Calculated properties

Crystal & Space group & Case & Theory & Remark & Result \\
\hline
V_O close to the interface in SiO2/Si(001) model 3 & - & 5.7 Å into the amorphous SiO2 from interface 1, total charge +1, reaction: Si-H-Si → Si-Si + H on a nearby anion & HSE & one path at one site in one model; not checked against measurements & activation energy of the forward reaction 2.49 eV; backward barrier 1.82 eV; reaction energy (negative = exothermic) 0.67 eV \\
unsaturated bond on a Si atom bonded to three C atoms, close to the interface of SiO2 on 4H-SiC(1-100) & - & 0.2 Å into the 4H-SiC from interface 1, total charge 0, reaction: Si• + HF → Si-F + H & RPBE & one path at one site in one model; the released atom ends up bonded, not free; a higher saddle may be missing; the products have a lower arrangement; not checked against measurements & backward barrier 0.75 eV \\
4H-silicon carbide & P6_3mc & Cl on the C site adjacent to the F interstitial, on the hexagonal site of C, net spin 0 μB at charge 0 and 1 μB at charge -1, in a metastable form at charge 0 & DD-r2SCAN & a lower electronic state was found; such values missed their lab check & emission linewidth at 0 K for hole capture by the -1 charge state 0.38 eV \\
interstitial H near the interface of SiO2 on relaxed Si0.75Ge0.25(001) & - & 0.2 Å into the Si0.75Ge0.25 from interface 1, bonded to 2 Si at charge +1, bonded to 1 Si at charge -1 & r²SCAN & one site in one model; its depth differs with its charge; the same calculation in HSE06 missed its lab check & effective electron correlation energy, U_eff, of the defect in charge state 0 -0.33 eV \\
HfZrO4 & Pc & vacancy of O next to interstitial H, on the O site with 1 Hf + 2 Zr neighbours at a mean 2.11 Å, net spin 0 μB at charge +1 and 1 μB at charge 0 & HISS & one charge is never the lowest (negative U); such values missed their lab check & vertical absorption energy for exciting an electron from the defect at charge 0 to the conduction band 1.90 eV \\
wurtzite aluminum nitride & - & Cl on the N site, net spin 1 μB at charge +1 and 0 μB at charge 0, in a metastable form at charge 0 & HISS & this method missed its lab check & donor level (1+/0) above Ev 5.81 eV; donor ionization energy (1+/0) 0.80 eV \\
wurtzite gallium nitride & P6_3mc & Ca on the Ga site, charge 0, spin 1/2, about Cs symmetry, nucleus: Ga with 4 N at 1.93 to 1.95 Å, 4.67 Å from the atom with the most spin, mean of 2 alike & HSE & the isotropic part lacks core polarization & isotropic hyperfine parameter a(⁶⁹Ga) -6.09 MHz; Ga-69 dipolar hyperfine constant A_dip (A∥ = A_iso + 2A_dip) 3.02 MHz \\
bare m-HfO2(001) surface & - & surface O atom (bonded to 2 Hf; 0.1 Å below the adsorbate-free surface's top heavy atom) beside intact adsorbed SiMe3(NHSiMe3), coverage 0.95 per nm² & r2SCAN+rVV10 & the surface is metastable, as it has a lower form; at best metastable, as a reacted form is lower; a bond of the surface opens & d_min(O–Hf) 1.94 angstrom; largest bonded O–Hf distance 2.03 angstrom \\
amorphous La2Si2O7 & - & one H2 molecule, at one cell's lowest site, centred 2.95 Å from the nearest atom of the undisturbed glass, closest contact H to O 2.68 Å, at rest & r2SCAN+rVV10 & a learned potential made the glass & harmonic wavenumber ν̃ of the highest-frequency guest mode in a rigid glass matrix 4230 cm-1; 2nd highest harmonic frequency of the guest (host atoms fixed) 530 cm-1; 3rd highest harmonic eigenfrequency of the guest with the glass immobilised 430 cm-1; 4th highest guest harmonic frequency in the frozen-host approximation 320 cm-1; 5th highest guest harmonic frequency in the frozen-host approximation 260 cm-1; 6th highest guest harmonic frequency in the frozen-host approximation 150 cm-1 \\
HfO2 on (001)-oriented Ge & - & O atom (bonded to 3 Hf at 2.06 to 2.26 Å; 4.0 Å from the defect's centre; 3.0 Å into the amorphous HfO2 from the interface) at a Ge dangling bond (backed by three Ge) with added Cl (charge 0; 0.2 Å into the amorphous HfO2 from the interface) in a stack & HSE06 ΔSCF & atoms' shifts narrowly missed their lab check; one small model of the interface; includes a wider rearrangement of the stack & O 1s BE shift (reference: mean peak position inside the amorphous HfO2, defect absent) -0.35 eV \\
distorted form of the adsorbate-free c-TaN(100) surface & - & Cl atom (bonded to Mo, and to Ta of the surface; Cl-Mo 2.44 Å, Cl-surface Ta 2.41 Å; one of 2 alike) of intact adsorbed MoCl5, coverage 0.65 per nm² & RPBE ΔSCF on r2SCAN+rVV10 geometries & not checked against measurements; the thin slab distorts; the surface is metastable, as it has a lower form; may be in another magnetic state; the slab is probably too thin, so it may be 0.4 eV off & BE(Cl 2p3/2) + Φ(adsorbate-free surface) − BE(Cl 2p3/2, Cl bonded to H in HCl gas) -4.94 eV \\
α-alumina & - & Cr on the Al site, charge -1, spin 2, about C1 symmetry, nucleus: O with 3 Al at 1.79 to 1.91 Å and 1 Cr at 2.04 Å, 2.04 Å from the atom with the most spin & HSE & - & spin-up minus spin-down p occupation in the atom's PAW sphere 0.024 electrons \\
reaction Ru(EtCp)(dmpd)* → Ru(cyclo[C(CH2CH3)CCHCHCH])(dmpd)* + H* on Ru(10-15) & - & dmpd: 2,4-dimethylpentadienyl & harmonic transition-state theory on RPBE//rev-vdW-DF2 & an adsorbate's ring lies on the surface, and has nearly left its metal; the barrier may be far too high, as the path may not begin at the reactant's lowest pose; no saddle, as the path falls straight to the products & common logarithm of the rate constant of the back reaction in s⁻¹ per site, at 300 °C and unit coverages -0.2 \\
amorphous 1:3:2 indium-gallium-zinc oxide & - & Zn atom (bonded to 4 O at 1.86 to 2.01 Å), defect-free, quenched sample 6 & HSE06 on r2SCAN geometries & such values missed their lab check; a learned potential made the glass & C_Q(⁶⁷Zn) -24.4 MHz \\
the gas-phase ligand exchange BH(CH3)2 + BH3 → BH2CH3 + BH2CH3 & - & - & collision-limit rate theory on ωB97M-V//ωB97X-D3(BJ) & not checked against measurements; no saddle was found, and the real rate may be far lower; the pair may be trapped as a complex & log₁₀ of an upper limit to the reaction efficiency per collision at 100 °C in the high-pressure limit -0.1; log₁₀ of an upper limit to the reaction efficiency per collision at 200 °C in the high-pressure limit -0.1; log₁₀ of an upper limit to the reaction efficiency per collision at 300 °C in the high-pressure limit -0.1; log₁₀ of an upper limit to the reaction efficiency per collision at 400 °C in the high-pressure limit -0.1 \\
Ce(C3H5O3)(H2O)7²⁺ (aq) & - & tricapped trigonal prismatic, doublet, ligand bound by 1 alcohol OH and 1 carboxyl O, protonated at coordinated alcohol O; ligand, in any protonation state: L-lactate & ωB97M-V/SMD//B3LYP-D4 with no outer waters & - & Ce-O(carboxyl) bond order (Wiberg) 0.43; WBO for the Ce–alcohol OH bond of the ligand 0.32; min. Ce–O(aqua) Wiberg bond order (WBO) 0.26; maximum Ce–OH₂ Wiberg bond index 0.29 \\
unpassivated, adsorbate-free Ge(001) surface, 2×1 & - & reaction Sb(CH3)3(g) → Sb(CH3)2* + CH3* (dissociative adsorption; the two halves go to facing atoms of two dimer rows) at whichever two nearby dimer atoms give the lowest path (bare Ge and bare Ge), 2.56 nm² cell & HSE06-D3(BJ)//r2SCAN+rVV10 & r2SCAN+rVV10 missed its lab check on barriers & activation barrier relative to the adsorbed state 1.20 eV; transition-state energy relative to the separated reactants -0.55 eV; reverse activation barrier Ea(rev) 1.37 eV \\
amorphous indium zinc oxide with an atomic In:Zn ratio of 5:1 & - & O atom (neighbours Zn at 2.07 Å (which has 4 O), In at 2.20 Å (5 O), In at 2.21 Å (6 O), In at 2.27 Å (5 O)), defect-free, quenched sample 3, 1 eV broadening, energy scale calibrated to ZnO's measured peak & r2SCAN with a full core hole & such values missed their lab check; a learned potential made the glass & O K-edge onset energy (σ = 0.25 Mb) 531.46 eV; intensity-weighted mean energy of the O K-edge absorption (528–548 eV) 538.08 eV; location of the 1st of 3 maxima in the O K-edge absorption cross-section 532.9 eV; O K-edge absorption peak energy (2nd of 3 peaks) 535.5 eV; energy of the 3rd of 3 peaks in the O K-edge XAS spectrum 538.5 eV \\
HBr/InP(100)-(2×2), P dimers with one H apiece & - & coverage 0.72 per nm², intact & r2SCAN+rVV10 & at best metastable, as a reacted form is lower in r2SCAN+rVV10 & shortest interfacial H-P bond, adsorbate H to substrate P 1.96 angstrom; largest change in bromine-hydrogen bond length on adsorption 0.118 angstrom \\
silicon-I & - & substitutional Se impurity adjacent to a substitutional Sn impurity, charge +1, spin 1/2, about C3v symmetry, nucleus: Si with 4 Si at 2.36 Å, 5.81 Å from the atom with the most spin, mean of 6 alike & PBEsol on HSE06 geometries & probably depends on the cell's size; the isotropic part lacks core polarization & isotropic part of the ²⁹Si hyperfine tensor -16.8 MHz; axial component b of the ²⁹Si hyperfine tensor (A∥ = a + 2b) -0.42 MHz \\
initially bare Au(111), after adsorbing 13.7 F per nm² & - & 0.87 nm² cell & r2SCAN+rVV10 & a rebuilt layer, which a real surface needn't reach; this method missed its lab check on level shifts & φ 7.25 eV; Φ(modified) − Φ(unmodified) 1.98 eV \\
second intermediate formed when the Si–N bond of the silicon nitride cluster model SiF3–NHSiH3 is cleaved by acid hydrolysis with H3O⁺ in water & - & 4 further explicit waters, etchant at 1 mol/L, associative path; at this point: adduct & ωB97M-V/SMD//B3LYP-D4 & - & Si–N(leaving group) Wiberg bond index 0.45; IAO partial charge of the central Si 2.02 e; q_IAO(leaving N) -0.95 e; Si–O Wiberg index for the newly created bond 0.71 \\
[As(C6H4O2)2(OH)2]⁻(aq) & - & octahedral, singlet, ligand bound by 4 phenolic O; ligand, in any protonation state: catecholate & B3LYP-D4/C-PCM with no outer waters & - & max. harmonic vib. freq. 3782 cm-1 \\
thermal atomic layer deposition of TiSi2 on the Si-terminated C49-TiSi2(021) surface, indexed with a < c < b, from TiF4, followed by SiHCl3 and then H2 & - & doses: 10 Pa for 2 s then 100 Pa for 10 s then 100 Pa for 10 s, with 5 s purges & a mean-field microkinetic model on r2SCAN+rVV10//rev-vdW-DF2 (worse than guessing on published processes) & this model missed its lab check; some by-products' volatility is assumed; no growth of TiSi2; that may be false, as this functional puts deposition too far uphill & net Si growth per cycle at 300 °C 0.18 atoms/nm²; net Ti growth per cycle at 300 °C 0.14 atoms/nm² \\
gaseous Rh(allyl)3 & - & name: tris(allyl)rhodium & G0W0@ωB97X-D3(BJ)//ωB97X-D3(BJ) & not checked against measurements & vertical ionization energy from occupied level 7 (counted from the HOMO, degenerate levels as one) 10.8 eV; vertical ionization energy from occupied level 8 (counted from the HOMO, degenerate levels as one) 12.2 eV; vertical ionization energy from occupied level 9 (counted from the HOMO, degenerate levels as one) 12.9 eV; vertical ionization energy from occupied level 10 (counted from the HOMO, degenerate levels as one) 13.2 eV; vertical ionization energy from occupied level 11 (counted from the HOMO, degenerate levels as one) 13.5 eV; vertical ionization energy from occupied level 12 (counted from the HOMO, degenerate levels as one) 14.5 eV \\
saddle point of the gas-phase NbCl5 + CH3C(O)OH → Nb(CH3C(O)O)Cl4 + HCl protolysis step & - & singlet path & ωB97X-D3(BJ) & - & absolute frequency of the imaginary mode 111 cm-1; Hirshfeld charge of the first reactant fragment 0.02 e \\
tantalum diboride & P6/mmm & vacancy-assisted Bi migration, on Ta's site, paired with a vacancy of Ta & RPBE on r2SCAN geometries & not checked against measurements & solute–vacancy binding enthalpy at 0 K (positive when the pair is bound) 0.33 eV \\
a-SiOCN (11 at.% H, Si40O40N18C10H14 supercell) & - & reaction Si-C + HCl → Si-Cl + H-C of one molecule with one Si-C bond, at one 1.98 Å bond picked for a low product, with the attacked Si bonded to 2 O, 1 N and 1 C, and the leaving C to 2 H and 2 Si at angles of 97°, 109° and 140° to the bond & r2SCAN+rVV10 & this method missed its lab check on reaction energies; the glass is a bond-switching model & reaction Gibbs energy at 25 °C and 1 bar partial pressure of each gas -2.19 eV; reaction Gibbs energy at 400 °C and 1 bar partial pressure of each gas -1.64 eV; reaction Gibbs energy at 900 °C and 1 bar partial pressure of each gas -0.93 eV \\
conversion of H2O2 and Cd(OH)(TeH)(H2O)2 to H2O and Cd(OH)(OTeH)(H2O)2 in an aqueous medium & - & undissociated molecules at 1 mol/L in pure water, no explicit solvent & LC-ωPBE-D3(BJ)/SMD//B3LYP-D4 & checked against only a few measurements & reaction free energy at 25 °C -151.5 kJ mol⁻¹ \\
dissociation of adsorbed Al(C2H5)3 into adsorbed Al(C2H5)2 and C2H5 on mixed Al/Ir-terminated IrAl(110) precovered with 3.9 aluminum atoms per nm² & - & 1.02 nm² cell & RPBE//rev-vdW-DF2 & no saddle was found on the path; a reactant or product has no intact minimum & apparent barrier along the proposed path, referenced to the gas-phase reactant -0.91 eV \\
α-cristobalite SiO2(101) with 4.9 single silanols per nm² & - & gain peak (mostly the bend of OH bonded to Mg and Si) in the infrared difference spectrum (after less before, reacting groups only, field normal to the surface, 20 cm-1 line width) of the step Mg-O-H* + Hf(NMe2)4 → Mg-O-Hf(NMe2)3* + HNMe2 (earlier: MgCp2 binds at O-H and loses Cp as CpH, then H2O replaces the grafted group's Cp with OH, releasing CpH), 1.6 nm² cell & r2SCAN+rVV10 & such values missed their lab check in r2SCAN+rVV10; other bonds also changed, which the equation doesn't show; the product may have lower forms & harmonic wavenumber 1032 cm-1 \\
8-formula-unit SrTiO3 perovskite supercell with 1 Na substituted for Sr and 1 Nb for Ti & - & one quasi-random cell, stress-free, space group Cm & GGA-PBEsol & not checked against measurements & lowest zone-center optical phonon frequency of the 40-atom cell without LO-TO splitting 32 cm-1; highest Γ-point optical phonon frequency (40-atom cell, without LO-TO splitting) 845 cm-1 \\